[PBE] HfTi₂CN₂ (space group P3m1, #156), -1% isotropic strain within the (0001) plane: density of states within about 0.2 eV of the Fermi energy = 0.368 states/eV per atom, strain energy = 3.900 meV atom⁻¹, average in-plane stress (σxx + σyy)/2 (tensile > 0) = -5.494 GPa